{"formula": "orthorhombic CoO2H", "sg": "P212121, orthorhombic", "xc": "r2SCAN+rVV10", "ρ_calc [g cm⁻³]": 5.67, "E_coh per atom [eV per atom]": 4.54, "lab value": "CoO2H (NaHF2 type, R-3m): density = 4.92 g/cm³ (X-ray density, X-ray powder diffraction)"}
{"formula": "tetragonal Ba2BiCoO6", "sg": "P42/mnm, tetragonal", "xc": "r2SCAN+U", "ρ_calc [g cm⁻³]": 7.54, "energy above the convex hull of competing phases [meV per atom]": 20}
{"formula": "monoclinic NaInSn3", "sg": "P2/m, monoclinic", "xc": "DFT-r2SCAN", "ρ_calc [g cm⁻³]": 5.16, "energy above the convex hull of competing phases [meV per atom]": 49, "E_coh per atom [eV per atom]": 2.77, "Fermi-level density of states [per eV per atom]": 0.06}
{"formula": "In2Si2O7", "sg": "C2/m", "xc": "DFT-r2SCAN", "ρ_calc [g cm⁻³]": 5.01, "energy above the convex hull of competing phases [meV per atom]": -21, "E_coh per atom [eV per atom]": 5.60, "lab value": "density = 5112 kg/m³"}